HSE06+SOC predicts that BaCu$_{2}$P$_{4}$ (space group #70) has a Seebeck coefficient α at 300 K without doping of 0 μV/K.

HSE06+SOC predicts that Cu$_{2}$GaInSe$_{4}$ (space group #121) has a Seebeck coefficient along a at zero doping and T = 600 K of -473 μV/K, a Seebeck coefficient along a at zero doping and T = 900 K of -304 μV/K, a Seebeck coefficient along c at zero doping and T = 600 K of -486 μV/K and a Seebeck coefficient along c at zero doping and T = 900 K of -313 μV/K.

HSE06+SOC predicts that Bi$_{2}$MgTe$_{4}$ (space group #166) has a Seebeck coefficient along c at zero doping and T = 300 K of -16 μV/K and a Seebeck coefficient along c at zero doping and T = 600 K of -16 μV/K.

r²SCAN+SOC predicts that 1T-hafnium disulphide (remark: The undoped crystal's own electrons and holes change the coefficient by 10 μV/K or more up to 10¹⁸ per cm³ at 900 K, and the second set's often at heavier doping and lower temperature too. Those values hang on the gap, and on giving electrons and holes the same relaxation time. r2SCAN usually makes a gap too narrow. HSE06 gives these bands a gap of 1.84 eV) has a Seebeck coefficient α at 600 K without doping of -164 μV/K.

HSE06+SOC gives Ba$_{2}$BiCa$_{2}$SSb (space group #107) a Seebeck coefficient α at 300 K without doping of 7 μV/K.

HSE06+SOC predicts that Bi$_{2}$CaO$_{5}$ (space group #63) has a Seebeck coefficient along a at zero doping and T = 300 K of -1 μV/K, a Seebeck coefficient along a at zero doping and T = 600 K of -3 μV/K and a Seebeck coefficient along a at zero doping and T = 900 K of -5 μV/K.

HSE06+SOC gives orthorhombic silicon diphosphide (space group #55) a Seebeck coefficient along a at zero doping and T = 900 K of 134 μV/K.

HSE06+SOC gives AlGaTe$_{2}$ (space group #187) a Seebeck coefficient α at 900 K without doping of 26 μV/K.

HSE06+SOC gives AgAsS (space group #62) a S$_{b}$ (undoped, 300 K) of -130 μV/K.

r²SCAN+SOC gives Al$_{2}$AuCuO$_{4}$ (space group #187) (remark: The undoped crystal's own electrons and holes change the coefficient by 10 μV/K or more up to 10¹⁸ per cm³ at 900 K, and the second set's often at heavier doping and lower temperature too. Those values hang on the gap, and on giving electrons and holes the same relaxation time. r2SCAN usually makes a gap too narrow. HSE06 gives these bands a gap of 2.11 eV) a Seebeck coefficient along a at zero doping and T = 600 K of 652 μV/K and a Seebeck coefficient along c at zero doping and T = 600 K of -1145 μV/K.

r²SCAN+SOC gives La$_{2}$S$_{5}$Zr (space group #62) a Seebeck coefficient α at 600 K without doping of 113 μV/K.

r²SCAN+SOC predicts that Ca$_{2}$MgSb$_{2}$ (space group #36) (remark: The undoped crystal's own electrons and holes change the coefficient by 10 μV/K or more up to 10¹⁸ per cm³ at 900 K, and the second set's often at heavier doping and lower temperature too. Those values hang on the gap, and on giving electrons and holes the same relaxation time. r2SCAN usually makes a gap too narrow. HSE06 gives these bands a gap of 0.85 eV) has a Seebeck coefficient along a at zero doping and T = 300 K of -969 μV/K and a Seebeck coefficient along c at zero doping and T = 300 K of 802 μV/K.

HSE06+SOC predicts that CoCuPtS$_{4}$ (space group #74) has a Seebeck coefficient along a at zero doping and T = 600 K of -436 μV/K, a Seebeck coefficient along a at zero doping and T = 900 K of -331 μV/K, a S$_{b}$ (undoped, 600 K) of -685 μV/K, a S$_{b}$ (undoped, 900 K) of -428 μV/K, a Seebeck coefficient along c at zero doping and T = 600 K of -640 μV/K and a Seebeck coefficient along c at zero doping and T = 900 K of -415 μV/K.

r²SCAN+SOC gives bismuth monotelluride (space group #164) (remark: The undoped crystal's own electrons and holes change the coefficient by 10 μV/K or more up to 10²⁰ per cm³ at 300 K, up to 10²⁰ at 600 K and up to 10²⁰ at 900 K, and the second set's often at heavier doping and lower temperature too. Those values, of which some even have their sign reversed, hang on the overlap, and on giving electrons and holes the same relaxation time. r2SCAN can close a real gap. HSE06 gives these bands no gap) a Seebeck coefficient α at 300 K without doping of 55 μV/K, a Seebeck coefficient α at 600 K without doping of 6 μV/K and a Seebeck coefficient α at 900 K without doping of -40 μV/K.

r²SCAN+SOC predicts that Rb2LiAlBi2 (space group Ibam) (remark: The undoped crystal's own electrons and holes change the coefficient by 10 μV/K or more up to 10¹⁸ per cm³ at 600 K and up to 10¹⁹ at 900 K, and the second set's often at heavier doping and lower temperature too. Those values hang on the gap, and on giving electrons and holes the same relaxation time. r2SCAN usually makes a gap too narrow. HSE06 gives these bands a gap of 0.55 eV) has a Seebeck coefficient α at 900 K without doping of -18 μV/K.

HSE06+SOC predicts that GaN$_{5}$Sr$_{6}$ (space group #193) has a Seebeck coefficient along a at zero doping and T = 600 K of -883 μV/K and a Seebeck coefficient along c at zero doping and T = 600 K of -921 μV/K.